With r2SCAN+rVV10, we obtain for the reaction O-[C4H12NSi]* + HfCp2Me2 → O-Hf(C5H5)2Me* + [C4H12NSi]Me (HfCp2Me2 = bis(cyclopentadienyl)dimethylhafnium) at a full inhibitor layer of bis(dimethylamino)dimethylsilane (bound by SiMe2(NMe2)2 + H* → SiC4H12N* + C2H7N; 2.1 per nm²) on amorphous SiO₂ surface with an OH density of 4.1 nm⁻² (1.45 nm² cell) (remark: not checked against measurements; a higher saddle may lie on the way; from a constrained structure, not a true saddle; one patch of a glass that a learned potential made; the slab has a lower form) a transition-state energy (relative to the separated reactants) of 1.95 eV and an activation barrier (from the adsorbed state) of 2.79 eV. With r2SCAN+rVV10 on rescaled rev-vdW-DF2 geometries, we obtain for H absorbed interstitially just beneath the IrAl(110) surface with Al/Ir termination (2.0 H atoms/nm², most stable site 2.15 to 4.3 Å deep) (remark: the same calculation in rev-vdW-DF2 missed its lab check on pure metals) an absorption energy (H taken from gaseous ½ H2, negative if exothermic) of 1.37 eV and an energy relative to H on the surface of 2.08 eV. Calculations on In on Ge's site in zinc-blende GeSi (F-43m) with r2SCAN with HSE06 band edges (remark: this method missed its lab check) yield a highest stable charge of 0.00 e and a lowest stable charge of -1 e. Calculations on polar orthorhombic (Pca21) ZrO2 with La on 6.25% of the cation sites, compensating vacancies on 1.56% of the O sites and uncompensated vacancies on 3.12% of the O sites (stress-free, one quasi-random Zr30La2O61 cell) with HSE06 (remark: not checked against measurements) yield a mean static permittivity (at fixed strain) of 26.2, a mean optical permittivity of 5.17, a static permittivity along the long axis a (at fixed strain) of 21.7, a static permittivity along b (at fixed strain) of 27.1 and a static permittivity along the polar axis c (at fixed strain) of 29.7. Calculations on an O atom (bonded to 2 In, 1 Ga and 1 Zn; to 1 In, 1 Ga and 1 Zn without the defect; 2.61 Å from the defect) at an O vacancy holding one H (charge +1; as H on metal; the missing O was bonded to 2 In and 1 Zn; nearest metals In at 2.1 Å, In at 2.1 Å, Zn at 2.3 Å, Ga at 2.9 Å and Zn at 3.1 Å) in non-crystalline InGaZnO₄ with LAK on r2SCAN geometries (remark: such values missed their lab check; a learned potential made the glass; the structure isn't a minimum in HSE06) yield a quadrupole coupling C_Q of ¹⁷O of 2.17 MHz. Calculations on interstitial H in amorphous In-Ga-Zn oxide (In:Ga:Zn = 1:3:6) with HSE06 (relaxed in HSE06) + transition-state theory with r2SCAN prefactors (remark: a learned potential made the glass; the activation energy is too high, to judge by measurements) yield a standard deviation over samples of the activation energy of the defect's diffusivity (charge +1, 100 to 400 °C) of 0.12 eV. With DD-RSH-CAM, we obtain for B on N's site in GaAl7N8 (Cm) (an ordered alloy, on the 4b site with 3 Al + 1 Ga neighbours at a mean 1.90 Å) (remark: this charge state isn't settled) a distance from the B atom to its nearest neighbour, Ga (charge 0) of 1.99 Å, a displacement of the B atom from the lattice site (charge 0) of 0.08 Å, a distance from the B atom to its nearest neighbour, Ga (charge -1) of 1.96 Å, a displacement of the B atom from the lattice site (charge -1) of 0.05 Å, a distance from the B atom to its nearest neighbour, Ga (charge -2) of 1.93 Å and a displacement of the B atom from the lattice site (charge -2) of 0.08 Å. Calculations on polar orthorhombic (Pca21) HfO₂ with Mg on 3.12% of the cation sites and compensating vacancies on 1.56% of the O sites ((111) film at 0% biaxial strain, one quasi-random Hf31MgO63 cell, uniform polarization reversal with the polar and spacer layers swapping roles) with HSE06 on r2SCAN+rVV10 geometries (remark: another path to the same state is lower) yield a calculated band gap (at the transition state) of 5.7 eV.